Ga3AlN3As (space group P3m1) by DFT (LDA) -> density of states N(E) averaged over approximately E_F ± 0.2 eV 0.107 states/eV per atom
Pt3Se4Te2 (space group C2/m), under 1.5 GPa by PBE+rVV10L (remark: doubtful) -> density of states N(E) averaged over approximately E_F ± 0.2 eV 0.310 states/eV per atom
MoV2NbC4 (space group Pmm2), under 5 GPa by DFT-r2SCAN -> density of states N(E) averaged over approximately E_F ± 0.2 eV 0.731 states/eV per atom
MgCuPI (space group Pmm2) by DFT-r2SCAN -> density of states N(E) averaged over approximately E_F ± 0.2 eV 0.466 states/eV per atom, average Fermi velocity 3.305 10⁵ m/s